Calculated properties

At the DFT-r2SCAN level, tetragonal MnO8Rb2V2 (space group #100) shows a magnetic moment of 0.2 μB/atom.

According to PBE+U, rhombohedral Fe11O17Rb (space group #160) has a magnetic moment of 0.2 μB/atom.

At the PBE+U level, orthorhombic Co3F12Rb4Zn (space group #65) shows a magnetic moment of 0.1 μB/atom.

At the LDA (VWN) level, trigonal Ag2AlCo (space group #156) (at 15 GPa) shows a magnetic moment of 0.1 μB/atom.